Simulation summary

[DFT (PBE)] ordered Ge2.5Si0.5N4 (I-4), neutral germanium vacancy (site 2 of 2), 28-atom supercell (remark: doubtful): highest spin moment of any atom = 0.262 μB